Simulation summary

1. clean Mo(110), inhibitor layer of ethanol (bound by EtOH → C2H5O* + ½ H2), supercell area of 1.54 nm²: r²SCAN+rVV10 (remark: this method missed its lab check on layers' densities and losses) reaction energy per added molecule (from 0 to 0.7 per nm²) -2.02 eV, reaction energy per added molecule (from 0.7 to 1.3 per nm²) -1.90 eV, reaction energy per added molecule (from 1.3 to 2.6 per nm²) -1.97 eV, reaction energy per added molecule (from 2.6 to 3.3 per nm²) -1.86 eV, reaction energy per added molecule (from 3.3 to 4.6 per nm²) -1.76 eV, reaction energy per added molecule (from 4.6 to 5.2 per nm²) -1.20 eV
2. methylated amorphous SiO2 as a model for SiOCH, with 2.8 Si–CH3 nm⁻² and 1.4 OH nm⁻², inhibitor layer of 1,2,4-triazole (bound by triazole + OH* → C2H2N3* + H2O), supercell area of 1.45 nm²: optB88-vdW//r²SCAN+rVV10 (remark: r2SCAN+rVV10 missed its lab check on layers' densities and losses; another form might fill its gaps; one patch of a glass that a learned potential made; the slab may have a lower form; this layer may not form) reaction energy per added molecule (from 0 to 0.7 per nm²) 0.26 eV, reaction energy per added molecule (from 0.7 to 1.4 per nm²) 1.51 eV
3. unfunctionalized Cu2O(111), ordered monolayer of the alcohol C12H26O (R-OH → RO* + H*, R = dodecyl, H* on a surface anion): optB88-vdW on rev-vdW-DF2 geometries (remark: not checked against measurements; a non-stoichiometric surface may be more stable; a small difference, which magnifies errors; at one density or more, not every molecule is bonded to the surface; at one density or more, protons moved, so the layer isn't quite the equation's product; at one density or more, includes a rearrangement of the surface) reaction energy per added molecule (on going from 3.23 to 4.84 per nm², negative if favourable) -2.2 eV
4. amorphous Al2O3 surface bearing 7.2 OH groups per nm², inhibitor layer of acetic acid (bound by AcOH + OH* → C2H3O2* + H2O), supercell area of 1.11 nm²: ωB97M-V//r²SCAN+rVV10 (remark: r2SCAN+rVV10 missed its lab check on layers' densities and losses; one patch of a glass that a learned potential made; the slab has a lower form) reaction energy per added molecule (from 0 to 0.9 per nm²) -0.88 eV, reaction energy per added molecule (from 0.9 to 1.8 per nm²) -0.68 eV, reaction energy per added molecule (from 1.8 to 2.7 per nm²) -0.82 eV, reaction energy per added molecule (from 2.7 to 3.6 per nm²) -0.25 eV, reaction energy per added molecule (from 3.6 to 4.5 per nm²) 0.32 eV
5. clean Cu(100), ordered monolayer of the carboxylic acid C12H24O2 (R-COOH → RCOO* + ½ H2, R = undecyl): rev-vdW-DF2 (remark: not checked against measurements; a small difference, which magnifies errors) reaction energy per added molecule (on going from 3.94 to 4.51 per nm², negative if favourable) -1.8 eV, reaction energy per added molecule (on going from 4.51 to 5.26 per nm², negative if favourable) -1.8 eV
6. clean W(110), inhibitor layer of methanethiol (bound by MeSH → CH3S* + ½ H2), supercell area of 1.48 nm²: optB88-vdW//r²SCAN+rVV10 (remark: r2SCAN+rVV10 missed its lab check on layers' densities and losses; its electronic state is in doubt) reaction energy per added molecule (from 4.7 to 6.1 per nm²) -1.91 eV, reaction energy per added molecule (from 6.1 to 6.7 per nm²) -0.97 eV, reaction energy per added molecule (from 6.7 to 7.4 per nm²) -1.27 eV, reaction energy per added molecule (from 7.4 to 8.1 per nm²) -0.49 eV, reaction energy per added molecule (from 8.1 to 8.8 per nm²) 0.17 eV
7. bare monoclinic HfO2(-111) substrate, ordered monolayer of the thiol C6HF5S (R-SH → RS* + H*, R = pentafluorophenyl, H* on a surface anion): rev-vdW-DF2 (remark: not checked against measurements; a small difference, which magnifies errors) reaction energy per added molecule (on going from 2.29 to 3.44 per nm², negative if favourable) -0.6 eV
8. clean Ru(0001), inhibitor layer of diethyl sulfide (bound by Et2S → C2H5S* + C2H5*), supercell area of 1.57 nm²: rev-vdW-DF2//r²SCAN+rVV10 (remark: r2SCAN+rVV10 missed its lab check on layers' densities and losses; this form may be reached only by further steps) reaction energy per added molecule (from 0 to 0.6 per nm²) -2.95 eV, reaction energy per added molecule (from 0.6 to 1.3 per nm²) -2.67 eV, reaction energy per added molecule (from 1.3 to 1.9 per nm²) -2.60 eV, reaction energy per added molecule (from 1.9 to 2.5 per nm²) -2.16 eV, reaction energy per added molecule (from 2.5 to 3.2 per nm²) -1.05 eV
9. bare anatase TiO2(101), ordered monolayer of the alcohol C18H38O (R-OH → RO* + H*, R = octadecyl, H* on a surface anion): BEEF-vdW on rev-vdW-DF2 geometries (remark: not checked against measurements; a small difference, which magnifies errors; at one density or more, protons moved, so the layer isn't quite the equation's product) reaction energy per added molecule (on going from 2.58 to 3.45 per nm², negative if favourable) -2.5 eV, reaction energy per added molecule (on going from 3.45 to 5.17 per nm², negative if favourable) -1.2 eV